Formula & Symmetry & Case & Method & Result & observed \\
\hline
NaAg$_{16}$Hg$_6$RuSi$_8$O$_{32}$ & C2, monoclinic & - & r2SCANh & crystallographic density D$_x$ 6.96 g/cc; energy relative to competing phases 89 meV/atom & - \\
titanium lead oxide (Ti$_2$PbO) & Cmcm, orthorhombic & - & r2SCAN meta-GGA & crystallographic density D$_x$ 7.77 g/cc; energy relative to competing phases 197 meV/atom; cohesive energy E$_c$ 5.05 eV per atom; D(E$_F$) 0.51 per eV per atom & - \\
titanium vanadium telluride (TiVTe$_2$) & P-3m1, trigonal & - & r2SCAN+rVV10 & crystallographic density D$_x$ 6.38 g/cc; energy relative to competing phases 43 meV/atom; cohesive energy E$_c$ 4.40 eV per atom & - \\
potassium platinum oxide (K$_3$PtO$_4$) & Pnnm, orthorhombic & - & r2SCAN meta-GGA & crystallographic density D$_x$ 3.98 g/cc; energy relative to competing phases 68 meV/atom; cohesive energy E$_c$ 3.62 eV per atom & - \\
ZnFeSi2N4 & P21 & - & r2SCAN meta-GGA & crystallographic density D$_x$ 4.69 g/cc; energy relative to competing phases 48 meV/atom; cohesive energy E$_c$ 5.16 eV per atom & - \\
TiPt$_6$Bi intermetallic & R-3m, rhombohedral & non-spin-polarized & r2SCAN meta-GGA & crystallographic density D$_x$ 17.40 g/cc; cohesive energy E$_c$ 5.63 eV per atom; D(E$_F$) 0.506 per eV per atom & - \\
BaSe & Pm-3m & - & r2SCAN+rVV10 & crystallographic density D$_x$ 5.82 g/cc; cohesive energy E$_c$ 4.70 eV per atom & BaSe (Fm-3m): cohesive energy 186 kcal/mol (six-coordinate structure); BaSe (cubic, Fm-3m): density 5.02 g/cm³ (298 K) \\
LiInHf2S6 & I41/amd & - & r2SCAN+rVV10 & crystallographic density D$_x$ 5.09 g/cc; energy relative to competing phases 25 meV/atom; cohesive energy E$_c$ 5.12 eV per atom & - \\